Computed values

(110)-oriented NaCr2S4 surface (P2/m), thickness t = 11.9 Å
functional: DFT (PBE)
mean distance to the closest neighbouring atom: 2.382 Å
extent of the slab's atomic coordinates along the surface normal: 10.93 Å
minimum atomic pair distance r_min: 2.195 Å

AgIn (C2/m), (100) surface, 9.6 Å film
functional: r2SCAN meta-GGA
mean distance to the closest neighbouring atom: 2.898 Å
extent of the slab's atomic coordinates along the surface normal: 7.739 Å
minimum atomic pair distance r_min: 2.847 Å

(001)-oriented ZrTa2C3 surface (I4/mmm), thickness t = 13.5 Å
functional: DFT (PBEsol)
mean distance to the closest neighbouring atom: 2.192 Å
extent of the slab's atomic coordinates along the surface normal: 11.40 Å
minimum atomic pair distance r_min: 2.093 Å

Al3PAsSb (P3m1), (11-20) surface, 8.2 Å film
functional: DFT (PBE)
mean distance to the closest neighbouring atom: 2.446 Å
extent of the slab's atomic coordinates along the surface normal: 7.305 Å
minimum atomic pair distance r_min: 2.343 Å